{"formula": "lutetium phosphate (LuPO4)", "sg": "Cmcm", "xc": "r²SCAN", "theoretical density [g/cc]": 6.42, "ΔE vs. competing phases [meV atom⁻¹]": 35, "E_coh per atom [eV atom⁻¹]": 6.37, "experimental value": "LuPO4 (I41/amd): density 6.53 g/cm³"}
{"formula": "CuTh2AsN2", "sg": "P63/mmc", "xc": "r²SCAN", "theoretical density [g/cc]": 9.64, "ΔE vs. competing phases [meV atom⁻¹]": -106, "E_coh per atom [eV atom⁻¹]": 6.27}